Calculated properties

1. tetragonal Fe2Pt (P4/mmm, no. 123): r²SCAN average volume per atom 13.4 Å3/atom